BiInS2 in P3m1, cell parameters taken from AuBiS2 | DFT-PBE | DOS near E_F (about ±0.2 eV) 0.378 states/eV per atom | mean carrier speed at the Fermi energy 3.634 10⁵ m/s
AlAs3La2 in P-6m2 | DFT-PBEsol | DOS near E_F (about ±0.2 eV) 0.505 states/eV per atom
CN3Zr4 in Cmmm, (001) plane strained biaxially by +1.5%, remaining dimensions unchanged | DFT (LDA) | DOS near E_F (about ±0.2 eV) 0.295 states/eV per atom
HfOTe in P-6m2, cell parameters taken from PtOTe | LDA (VWN) (remark: doubtful: a control may not isolate what it is meant to, or may not be quite as described) | DOS near E_F (about ±0.2 eV) 0.062 states/eV per atom
BiCdLi in P4/nmm | RPBE+D3 | DOS near E_F (about ±0.2 eV) 0.378 states/eV per atom
Al4Cu2NiPt in Pmmm, (001)-plane biaxial strain: -2% | DFT-PBE | DOS near E_F (about ±0.2 eV) 0.256 states/eV per atom | strain energy 5.191 meV per atom | average in-plane stress (tensile positive) -2.604 GPa
Nd2AlGaO6 in R-3, +1.5% biaxial strain in the (0001) plane | revTPSS | DOS near E_F (about ±0.2 eV) 1.430 states/eV per atom | spin polarization near E_F 100 % | max. atomic spin moment m_s 2.843 Bohr magnetons
CsCl-type RuTi | DFT-PBEsol | DOS near E_F (about ±0.2 eV) 0.263 states/eV per atom | mean carrier speed at the Fermi energy 6.853 10⁵ m/s | polycrystalline shear modulus in the Voigt-Reuss-Hill approximation 117.0 GPa | Young's modulus (Voigt–Reuss–Hill average) 301.1 GPa | C11 450.6 GPa | C12 127.8 GPa
CrHfN3Zr in Imm2, 4 GPa | PBE+rVV10L (remark: doubtful) | DOS near E_F (about ±0.2 eV) 0.421 states/eV per atom
FeHfO6Sr2 in Fm-3m | LAK | DOS near E_F (about ±0.2 eV) 0.432 states/eV per atom | spin polarization near E_F -100 % | max. atomic spin moment m_s 1.793 Bohr magnetons
Mn2Co4SnSb in R-3m | rVV10 (remark: doubtful) | DOS near E_F (about ±0.2 eV) 0.264 states/eV per atom | spin polarization near E_F 96.78 %
Pt2S4Se2Ta in P-3m1, cell parameters taken from TaSn2S4Se2 | DFT (LDA) | DOS near E_F (about ±0.2 eV) 0.307 states/eV per atom
Ta in Im-3m, strained +3.38% in shear between [110] and [001] | DFT-PBE | DOS near E_F (about ±0.2 eV) 1.368 states/eV per atom | mean carrier speed at the Fermi energy 5.788 10⁵ m/s | strain energy 4.862 meV per atom | shear stress component 2.637 GPa
S3TeTiW in P3m1 | DFT (LDA) | DOS near E_F (about ±0.2 eV) 0.343 states/eV per atom | max. atomic spin moment m_s 0.001 Bohr magnetons
double perovskite Ba2CdO6Os | DFT (r2SCAN) | DOS near E_F (about ±0.2 eV) 0.512 states/eV per atom | spin polarization near E_F 100 % | max. atomic spin moment m_s 1.409 Bohr magnetons
AgMo in Cmmm | WC | DOS near E_F (about ±0.2 eV) 0.693 states/eV per atom | mean carrier speed at the Fermi energy 5.624 10⁵ m/s